Simulation summary

Within PBEsol, SnSiGe2 (Pmc21, #26) is found to have a formation energy per atom of 0.06 eV atom⁻¹.
BaSrZn2 (P4/mmm, #123) was studied in PBEsol+D3(BJ) (remark: doubtful: it includes the strain energy of another functional's geometry), where its formation energy per atom equals -0.10 eV atom⁻¹.
Within MS-PBEl, NbPt (P4/nmm, #129) is found to have a formation energy per atom of -0.45 eV atom⁻¹.
Within r²SCAN, CaCuRuGe2 (I-4m2, #119) is found to have a formation energy per atom of -0.43 eV atom⁻¹.
Within MACE-MPA-0 (machine-learned potential), Na2LaBiSe4 (P2/m, #10) is found to have a formation energy per atom of -1.26 eV atom⁻¹.
BeCu2SnSe4 (I-4) was studied in r²SCAN, where its formation energy per atom equals -0.48 eV atom⁻¹.
Within PBEsol, Sc3Hf2ZrNi6 (C2/m) is found to have a formation energy per atom of -0.45 eV atom⁻¹.
Y4LaAl5 (P4/mmm) was studied in r²SCAN, where its formation energy per atom equals -0.45 eV atom⁻¹.
NiMgGe (P4/nmm, #129) was studied in PBEsol, where its formation energy per atom equals -0.37 eV atom⁻¹.
Within optB86b-vdW, Lu4S3O4 (Amm2) (remark: doubtful: it includes the strain energy of another functional's geometry) is found to have a formation energy per atom of -3.05 eV atom⁻¹.
Sr2MgAlIn2 (Cm, #8) was studied in BEEF-vdW (remark: doubtful: it includes the strain energy of another functional's geometry), where its formation energy per atom equals -0.31 eV atom⁻¹.
Within HSE06, CaLa2InN (P4/mmm) is found to have a formation energy per atom of -0.92 eV atom⁻¹.
Within r²SCAN+SOC, In2B3As2Sb3 (Imm2, #44) (remark: doubtful: it includes the strain energy of another functional's geometry) is found to have a formation energy per atom of 0.27 eV atom⁻¹.
Cd5S2Se3 (R-3m, #166) was studied in PET-OMAD-S (machine-learned potential), where its formation energy per atom equals -0.49 eV atom⁻¹.
Within rVV10, Hf4S7Te (Pm, #6) is found to have a formation energy per atom of -1.57 eV atom⁻¹.
Within HSE06, Y2Ir2Zn (Immm, #71) (remark: doubtful: it includes the strain energy of another functional's geometry) is found to have a formation energy per atom of -0.88 eV atom⁻¹.